Calculations on the (0001) facet of Y2Hf2N3 in No. 166 (sites: 2) with RPA, on RPBE's structures yield a CO adsorption energy (RPA) of -1.92 eV. Calculations on the (010) surface of VNiB in Cmcm with RPA, on RPBE's structures yield a CO adsorption energy (RPA) of -1.26 eV. With RPA, on RPBE's structures, we obtain for the (001) facet of Er2NiCu in No. 38 a CO adsorption energy (RPA) of -1.77 eV. With RPA, on RPBE's structures, we obtain for the (0001) facet of Pr2N in No. 166 a CO adsorption energy (RPA) of -1.72 eV. With RPA, on RPBE's structures, we obtain for the (10-14) facet of YHfN2 in No. 166 a CO adsorption energy (RPA) of -0.36 eV. Calculations on the (010) facet of orthorhombic BiVO4 (sites: 1) with the study of adsorption in the RPA (on RPBE's orbitals and r²SCAN's structures) yield a CO adsorption energy (RPA) of -0.19 eV. Calculations on the (111) facet of Cu3Au-type ScIr3 with RPA, on RPBE's structures yield a CO adsorption energy (RPA) of -1.83 eV. Calculations on the (010) facet of TiReB in No. 63 with RPA, on RPBE's structures yield a CO adsorption energy (RPA) of -3.09 eV. With RPA, on RPBE's structures, we obtain for the (100) facet of Cr3Si-type Mo3Os a CO adsorption energy (RPA) of -1.69 eV. With RPA, on RPBE's structures, we obtain for the (001) facet of Dy4Ni3Ga in No. 25 a CO adsorption energy (RPA) of -1.58 eV. With RPA, on RPBE's structures, we obtain for the (121) facet of ZrNi5B2 in No. 71 (sites: 2) a CO adsorption energy (RPA) of -1.45 eV. With RPA, on RPBE's structures, we obtain for the (001) facet of YPt2Al2 in No. 139 (sites: 2) a CO adsorption energy (RPA) of -0.90 eV.